First-principles data

reaction MoO2(CH3)Br* + H* → MoO2Br* + CH4* on the Mo(110) surface
functional: optB88-vdW//rev-vdW-DF2
remark: this method puts whole depositions too far uphill
reaction energy with each species adsorbed separately: 0.39 eV

amorphous SiO2 with 4.1 OH/nm², reaction O-H* + Zr(NMe2)4 → O-Zr(NMe2)3* + HNMe2 (Zr(NMe2)4 = tetrakis(dimethylamido)zirconium) at a full inhibitor layer of (dimethylamino)trimethylsilane (bound by SiMe3(NMe2) + H* → SiC3H9* + C2H7N; 2.8 per nm²), less one molecule per cell,, supercell area of 1.45 nm²
functional: ωB97M-V//r2SCAN+rVV10
remark: not checked against measurements; one patch of a glass that a learned potential made; the slab has a lower form
E(adsorbed products) − E(separated reactants): -2.12 eV
ΔEr for non-interacting reactants going to non-interacting products: -1.12 eV

CH3C(CH2)NH2* -> CH2C(CH2)NH2* + H* on δ-Ni2Si(100) with Ni termination, in the b < a < c setting
functional: RPBE//rev-vdW-DF2
remark: not checked against measurements
reaction energy with each species adsorbed separately: 0.33 eV

the reaction cyclo[C(C(C)(CH))CCC(CH3)(O)CHCH]* → cyclo[C(C(C)2)CCC(CH3)(O)CHCH]* + H* on Ru(10-11)
functional: r2SCAN+rVV10//rev-vdW-DF2
remark: not checked against measurements
reaction energy with each species adsorbed separately: 0.14 eV